According to r2SCAN, Ba2MgCdPt4In2 (C222) has a polycrystalline longitudinal elastic wave velocity v_l of 3.312 km/s, a polycrystalline transverse sound velocity of 1.496 km/s and a Debye temperature derived from elastic moduli of 174.8 K.
According to PBEsol, Nb6RuIr (Pm-3) has a polycrystalline longitudinal elastic wave velocity v_l of 5.883 km/s, a polycrystalline transverse sound velocity of 3.071 km/s and a Debye temperature derived from elastic moduli of 400.7 K.
According to PET-OMAD-S (machine-learned potential), NaMgHgSb (F-43m) has a polycrystalline longitudinal elastic wave velocity v_l of 2.970 km/s, a polycrystalline transverse sound velocity of 1.527 km/s and a Debye temperature derived from elastic moduli of 178.0 K.
According to PET-OMAD-S (machine-learned potential), zinc-blende SiGe (at p = 1.5 GPa) has a polycrystalline longitudinal elastic wave velocity v_l of 6.015 km/s, a polycrystalline transverse sound velocity of 3.400 km/s and a Debye temperature derived from elastic moduli of 409.2 K.
According to PBEsol, Al3InPAsSb2 (Amm2) has a polycrystalline longitudinal elastic wave velocity v_l of 4.895 km/s, a polycrystalline transverse sound velocity of 2.707 km/s and a Debye temperature derived from elastic moduli of 301.1 K.
According to PET-OMAD-S (machine-learned potential), IrPtCuGa (F-43m) has a polycrystalline longitudinal elastic wave velocity v_l of 4.257 km/s, a polycrystalline transverse sound velocity of 1.941 km/s and a Debye temperature derived from elastic moduli of 274.2 K.
At the PET-OMat-S (machine-learned potential) level, CoPtGe (F-43m) shows a polycrystalline longitudinal elastic wave velocity v_l of 4.372 km/s, a polycrystalline transverse sound velocity of 1.950 km/s and a Debye temperature derived from elastic moduli of 264.5 K.
According to PBEsol, SrLuCo4Ge4 (Cmmm) has a polycrystalline longitudinal elastic wave velocity v_l of 5.082 km/s, a polycrystalline transverse sound velocity of 2.903 km/s and a Debye temperature derived from elastic moduli of 383.8 K.
According to SevenNet-0 (machine-learned potential), MoNb6In (Pm-3) has a polycrystalline longitudinal elastic wave velocity v_l of 5.085 km/s, a polycrystalline transverse sound velocity of 2.373 km/s and a Debye temperature derived from elastic moduli of 301.0 K.
According to PBEsol, CsKPt3Se4 (Fmm2) has a polycrystalline longitudinal elastic wave velocity v_l of 1.947 km/s, a polycrystalline transverse sound velocity of 0.975 km/s and a Debye temperature derived from elastic moduli of 107.8 K.
According to PBEsol, HfZrPt4Ni2 (I4/mmm) has a polycrystalline longitudinal elastic wave velocity v_l of 4.856 km/s, a polycrystalline transverse sound velocity of 2.624 km/s and a Debye temperature derived from elastic moduli of 354.5 K.
At the PBEsol level, HfTi3Rh4As4 (P-43m) shows a polycrystalline longitudinal elastic wave velocity v_l of 5.446 km/s, a polycrystalline transverse sound velocity of 2.669 km/s and a Debye temperature derived from elastic moduli of 347.9 K.